DFT results

- In2TeS [Cm]: PET-MAD-S 1.6 (machine-learned potential) configurational energy (Fmmm ordering taken as zero) 0.308 meV atom⁻¹